Crystal; Method; Surface energy γ [J/m^2]; Critical Δμ for surface clearing [eV]; Average surface stress [N/m]; Distance to the nearest phase boundary [eV]; Energy change on segregation [eV]
(001) surface of As-containing Si at −4% strain and a relative H chemical potential of −0.22 eV; LDA; 0.484; -1.00; 1.05; 0.048; -0.543